First-principles data

## monoclinic hafnium(IV) oxide, Ru(i), charge -1, spin 1/2, about C1 symmetry, nucleus: O with 4 Hf at 2.18 to 2.32 Å and 1 Ru at 2.28 Å, 2.28 Å from the atom with the most spin
r²SCAN on HSE06 geometries results
remark: this charge is never the stable one
quadrupole coupling eQVzz/h of ¹⁷O: -1.65 MHz
net spin on the atom (in its Voronoi cell): 0.083 electrons